First-principles data

MgBeBN (10$\bar{1}$0) surface [P6$_3$/mmc] | r2SCAN | surface energy: 1.82 J/m²
Bi$_5$V$_3$O$_{15}$ [P1] | r2SCAN+U | volume: 14.2 Å³ per atom
Sc$_3$ZrN$_3$ [I$\bar{4}$3m] | r2SCAN | root-mean-square Fermi velocity: 2.48 10⁵ m/s | plasma frequency along a: 1.97 eV | plasma frequency along b: 1.97 eV | plasma frequency along c: 1.97 eV
MgAl$_2$SiP$_4$ [P$\bar{4}$2m] | r2SCAN+rVV10 | density: 2.32 g/cm³ | cohesive energy: 4.10 eV/atom
TiTa$_3$ [Fm$\bar{3}$m], pair: Ta Ti | a learned potential | cost of the cheapest exchange of two atoms by a learned potential, in cells that it relaxed and DFT didn't: -0.16 eV | height of the lowest other order in the smallest cells, or in any if it lies clearly below the crystal, by a learned potential, in cells that it relaxed and DFT didn't: -29 meV per atom
Ca3Lu2Si3O12 [Ia-3d] | r2SCAN | shear modulus: 68 GPa | Young's modulus: 175 GPa
NdAsSe [Imm2] | r2SCAN+rVV10 | energy of formation: -1.71 eV per atom
GaAlO$_3$ [Pna2$_1$] | r2SCAN | lattice thermal conductivity along a at 300 K by the Boltzmann equation in r2SCAN: 4.85 W/(m K) | lattice thermal conductivity along b at 300 K by the Boltzmann equation in r2SCAN: 3.95 W/(m K) | lattice thermal conductivity along c at 300 K by the Boltzmann equation in r2SCAN: 4.08 W/(m K) | free path beyond which half of the heat is carried at 300 K by the Boltzmann equation in r2SCAN: 29.6 nm | mean lattice thermal conductivity with one isotope of each element at 300 K by the Boltzmann equation in r2SCAN: 4.34 W/(m K) | share of the heat-carrying phonons' scattering that is by four-phonon collisions at 300 K by the Boltzmann equation in r2SCAN: 10.7 %